amorphous Si3N4 with 4.3 NH2 and 4.3 NH per nm², reaction Mo(cht)(CO)3 → Mo(cht)(CO)2* + CO (Mo(cht)(CO)3 = tricarbonyl(cycloheptatriene)molybdenum) at a full inhibitor layer of acetic acid (bound by AcOH + NH2* → C2H3O2* + NH3; 4.3 per nm²), less one molecule per cell,, 1.16 nm² cell, gas at 10 Pa / transition-state theory on optB88-vdW//r2SCAN+rVV10 (remark: not checked against measurements; its edge-sharing tetrahedra may be unusually reactive; one patch of a glass that a learned potential made; the slab has a lower form; with estimated vibrations) / log10 of the net rate per site in s⁻¹, ignoring competing reactions (150 °C) -10.0 / log10 of the net rate per site in s⁻¹, ignoring competing reactions (250 °C) -8.4 / log10 of the net rate per site in s⁻¹, ignoring competing reactions (350 °C) -7.2
InGaZnO4 (P2/m), Al on Ga's site next to N on O's site, Ga and Zn ordered in rows, charge +2, spin 1/2, on the O site with 2 Ga and 2 Zn at a mean 1.99 Å, about Cs symmetry, nucleus: In with 6 O at 2.13 to 2.23 Å, 3.02 Å from the atom with the most spin / PBEsol on HSE06 geometries (remark: the isotropic part lacks core polarization) / isotropic ¹¹⁵In hyperfine coupling a -29.0 MHz / axial ¹¹⁵In hyperfine coupling b (A∥ = a + 2b) -0.58 MHz
polar orthorhombic (Pca2_1) ZrO2, Sn on 6.25% of cation sites, uncompensated O vacancies on 1.56% of O sites, zero stress, one Zr30Sn2O63 special quasirandom structure (SQS) / LDA (remark: not checked against measurements) / Hill bulk modulus 205 GPa / Hill shear modulus 102 GPa
the reaction AlH2(N(CH3)3)* → AlH(N(CH3)3)* + H* on Al-terminated γ-TiAl(110) / harmonic transition-state theory on rev-vdW-DF2 (remark: this method missed its lab check on barriers) / log10 of the forward rate constant in s⁻¹ (200 °C) 11.4 / log10 of the forward rate constant in s⁻¹ (300 °C) 11.7 / log10 of the forward rate constant in s⁻¹ (400 °C) 11.9 / log10 of the backward rate constant in s⁻¹ (300 °C, per site at unit coverages) 9.2